Computed values

[r²SCAN] lanthanum at the Σ5 (310)[001] symmetric tilt grain boundary in fcc copper, solute swapped for a Cu atom 1.5 Å from the plane of the boundary, one per 0.81 nm² of boundary area (remark: this method missed its lab check; the solute relaxes over 1 Å off that site): segregation energy from a substitutional site in bulk Cu (negative if bound) = -2.01 eV